Task: estimate the HSE06 result for the (110) surface of AgCuIn2Bi2 (F222) (4.8 Å film).
Answer: density of states N(E) averaged over approximately E$_{F}$ ± 0.2 eV 0.203 states/eV per atom

Q: What does r²SCAN give for neutral v$_{\mathrm{Ag}}$ in MgAgCu$_{2}$ (I$\bar{4}$m2) (32 atoms per supercell)?
A: The mean outward displacement of first-shell atoms from the defect site is -0.054 Å and the displacement d$_{max}$ of the most displaced host atom is 0.246 Å.

Task: estimate the HSE06 result for Pb$_{3}$Sn$_{2}$SSe$_{4}$(100) (I4/mmm) (6.4 Å thick layer) (remark: doubtful).
Answer: electron work function 4.05 eV

Q: What does r2SCAN+rVV10 give for YGaI$_{4}$ (C2/m)?
A: The heat of formation is -1.43 eV per atom.

Q: What does r2SCAN+D3(BJ)-ATM give for Rb$_{\mathrm{Sr}}$ in SrIn$_{2}$SnO$_{6}$ (R3) (1 out of 4)?
A: The net spin magnetisation per cell is 1 Bohr magnetons and the maximum local spin moment is 0.166 Bohr magnetons.

Q: What does MS0 give for Ge$_{\mathrm{Si}}$ in RbAu$_{3}$Si (R3) (1 out of 7) (remark: doubtful: it includes the strain energy of another functional's geometry)?
A: The ΔE$_{sub}$ is -0.18 eV.

Q: What does r²SCAN give for Co substituting for Ni in Ba2IrNiO6 (Fm-3m) (1 in 4) (remark: doubtful: two programs disagree under PBEsol)?
A: The ΔE$_{sub}$ is -0.11 eV.

Task: estimate the PBEsol result for ZnCd$_{4}$S$_{3}$Se$_{2}$ (Immm).
Answer: density of states N(E) averaged over approximately E$_{F}$ ± 0.4 eV 0.221 states/eV per atom